DFT results

Within LAK on r2SCAN geometries, the metal with the most spin at an O vacancy holding one H (charge 0; with one electron trapped on metals) in InGaZnO4 in a low-density amorphous state at 5.24 g/cm³ (remark: not checked against measurements; a learned potential made the glass; the isotropic part lacks core polarization; such forms are almost never the stable ones; some sites may ionize in a larger cell) is found to have an isotropic ¹¹⁵In hyperfine coupling (mean over 8 sites where that is In) of 4924 MHz, an A_iso(¹¹⁵In) (min. of 8 sites where that metal is In) of 2721 MHz, an isotropic ¹¹⁵In HFCC (maximum over 8 sites with In as that atom) of 7016 MHz and a scatter (1σ) of the isotropic ¹¹⁵In hyperfine coupling (over 8 sites where that is In) of 1625 MHz.